{"formula": "α-cristobalite SiO2(101) with single silanols (one OH per surface Si) at 4.9 per nm²", "case": "reaction O-H* + WF6 → O-WF5* + HF (first ligand exchange), surface cell area 1.63 nm²", "xc": "r2SCAN+rVV10", "W–O distance for the bond formed in the reaction, in the product [Å]": 1.83}
{"formula": "amorphous HfO2 with 6.7 OH per nm²", "case": "reaction O-H* + WCl5 → O-WCl4* + HCl, 1.19 nm² cell", "xc": "r2SCAN+rVV10", "remark": "one patch of a glass that a learned potential made; other bonds change too", "W-O distance of the bond formed in the reaction, in the product geometry [Å]": 1.73}